Computed values

[r2SCAN+rVV10] a-SiO2 (4.1 OH/nm²), loss peak (mostly the bend of OH bonded to Si; the higher in wavenumber of 2 such) in the infrared difference spectrum (after less before, reacting groups only, field normal to the surface, 20 cm-1 line width) of the step O-H* + O-Hf(C5H5)(NMe2)2* → (O)2Hf(C5H5)(NMe2)* + HNMe2 (earlier: HfCp(NMe2)3 binds at O-H and loses NMe2 as HNMe2), 1.5 nm² surface cell (remark: such values missed their lab check in r2SCAN+rVV10; one small patch, and a learned potential made the glass; the product may have lower forms): vibrational frequency in the harmonic approximation = 1154 cm⁻¹
[r2SCAN] CuAl2 (space group I4/mcm), Ir on Al's site: Ω_rel (supercell size: 192 sites) = -5.2 Å³, distance from the point-defect atom to the closest aluminum atom = 2.46 Å, displacement of the Ir defect atom from its site center = 0.25 Å, Q_Bader(Ir), defect atom = -2.26 e
[r2SCAN + transition-state theory with a kT/h prefactor] a Si dangling bond (backed by three Si) near the interface of SiO2 on Si0.75Ge0.25(001) strained to Si, 0.8 Å into the Si0.75Ge0.25 from interface 2, total charge -1, reaction: Si-H + H in a bond of the channel → bare Si + H2 (remark: one path at one site in one model; the bonds that change differ from those named; the reactants have a lower arrangement; the same calculation in HSE06 missed its lab check): log10 of the ZPE-corrected forward rate constant in s⁻¹ at 125 °C = 4.5, log10 of the ZPE-corrected forward rate constant in s⁻¹ at 400 °C = 8.1
[r2SCAN+rVV10] organosilicate glass (SiCOH) with one methyl group to three Si (modelled as Si30C10O55H30), one Cl2 molecule, at one cell's bottleneck, centred 1.52 Å from the nearest atom of the undisturbed glass, closest contact Cl to H 2.46 Å (remark: the glass is a bond-switching model; a lower path may be missing): jump distance = 3.1 Å, largest net atomic displacement in the glass network on barrier crossing = 2.8 Å, ΔE‡ for that one hop from the shallower to the deeper site (coarser settings) = 0.13 eV, migration energy Em for that individual jump from its deeper side, computed with coarser settings = 0.86 eV
[r2SCAN on r2SCAN+rVV10 geometries] amorphous Al2O3 with 7.2 F atoms/nm², F atom (bonded to H, and to Al of the surface; donating an H bond to F) of intact adsorbed HF, coverage = 0.90/nm2 (remark: one small patch, and a learned potential made the glass; the surface is metastable, as it has a lower form; at best metastable, as a reacted form is lower; a bond of the surface opens): Bader effective charge of fluorine in the ground state = -0.83 e, final-state Bader charge of F, including the core-hole charge = -0.02 e, adsorbate's uptake of Bader electrons in response to core ionisation (overstates the charge transfer) = 0.17
[PBEsol ΔSCF on HSE06 geometries] Al0.25Ga0.75N(0001)–Al2O3 interface structure, O atom (bonded to 2 Al at 1.71 to 1.73 Å with an angle of 140°; 1.5 Å into the amorphous Al2O3 from the interface at the N face (000-1) of Al0.25Ga0.75N) in a stack (remark: atoms' shifts narrowly missed their lab check; one small model of the interface; the glass has partly ordered): O 1s core-level shift with respect to the mean binding energy in the a-Al2O3 interior = -1.27 eV, O 1s binding energy shift without final-state screening, measured from the average line inside the amorphous Al2O3 = -1.03 eV, final-state contribution to the O 1s core-level shift relative to the mean line inside the amorphous Al2O3 = -0.24 eV
[r2SCAN + harmonic transition-state theory] O vacancy near the interface of orthorhombic Hf0.5Zr0.5O2(100) on amorphous SiO2, 1.8 Å into the orthorhombic Hf0.5Zr0.5O2 from interface 2, total charge +1, reaction: H in the O vacancy → the vacancy + H on a nearby anion (remark: one path at one site in one model; an end point may not be fully relaxed; only H's modes are counted; no tunnelling; not checked against measurements): reverse-rate isotope ratio, H over D, at T = 125 °C = 4.7, reverse-rate isotope ratio, H over D, at T = 400 °C = 2.7
[ωB97M-V//ωB97X-D3(BJ)] gas-phase dissociation Ni(MeCp)(OH)⁺ → Ni(MeCp) + OH⁺ (remark: not checked against measurements; spin-contaminated): ΔE of dissociation at 0 K = 9.15 eV
[r2SCAN+rVV10] clean Mo(100) surface after uptake of 15.2 F atoms/nm², 0.79 nm² supercell (remark: from a provisional projection; r2SCAN+rVV10's magnetism here may be an artefact): initial mean ICOHP of intact Mo–Mo backbonds, surface Mo later bonded to 3 added F = -2.18 eV, mean ICOHP of the intact Mo–Mo back bonds after modification, for surface Mo bonded to 3 added F = -1.65 eV
[transition-state theory with Eckart tunneling on PBE0-D3(BJ)//ωB97X-D3(BJ)] metathesis reaction BBr3 + AlCl3 → BBr2Cl + AlBrCl2 in the gas phase (remark: not checked against measurements; overstated, as the saddle lies below the reactants): log10 of the high-pressure-limit rate constant (cm³ molecule⁻¹ s⁻¹) at 100 °C = -10.9, log10 of the high-pressure-limit rate constant (cm³ molecule⁻¹ s⁻¹) at 200 °C = -11.7, log10 of the high-pressure-limit rate constant (cm³ molecule⁻¹ s⁻¹) at 300 °C = -12.3, log10 of the high-pressure-limit rate constant (cm³ molecule⁻¹ s⁻¹) at 400 °C = -12.6
[RPBE on r2SCAN geometries] RuAl (space group Pm-3m), Sn migration by the vacancy mechanism, on Al's site, paired with a vacancy of Al (remark: not checked against measurements; a structure wasn't relaxed in its final electronic state; the vacancy wasn't relaxed in its final electronic state): binding energy of the solute–vacancy pair (positive values mean binding) = 0.33 eV
[ωB97M-V//ωB97X-D3(BJ)] gas-phase dissociative electron attachment e⁻ + SiI(NMe2) → Si(NMe2)⁻ + I (remark: not checked against measurements; a ground state's spin is unsure): 0 K thermochemical limit for the reaction = 2.96 eV